We ran r²SCAN on an O vacancy with added 2 H near the interface of Si4O5N2 on Si(001) (4.7 Å into the amorphous Si4O5N2 from interface 1) (remark: one site in one model; the defect moves or rebonds away from this site; its rebonding leaves an atom further out short of a bond; its depth differs with its charge; not checked against measurements) and found that its energy released on binding 2 free H atoms, EF = E_VBM of Si is 7.20 eV.